In-Ga-O in the amorphous phase (In:Ga at. ratio 2:1), In atom (bonded to 5 O; 3.63 Å from the defect) at interstitial H (charge -1; as H on metal; nearest metals In at 1.8 Å, In at 2.0 Å, Ga at 2.7 Å, In at 3.5 Å and In at 3.6 Å)
functional: LAK on r2SCAN geometries
remark: such values missed their lab check, which had only other elements; a learned potential made the glass; usually not the lowest form at this charge; includes a lasting rearrangement of the glass; the sign means little, as η is near 1
¹¹⁵In quadrupolar coupling constant C_Q: 262 MHz

amorphous In-Zn oxide (In:Zn = 2:1), In atom (bonded to 4 O at 2.03 to 2.14 Å), defect-free, quenched sample 5
functional: r2SCAN with semicore states
remark: such values missed their lab check, which had only other elements; a learned potential made the glass; the sign means little, as η is near 1
¹¹⁵In quadrupolar coupling constant C_Q: 421 MHz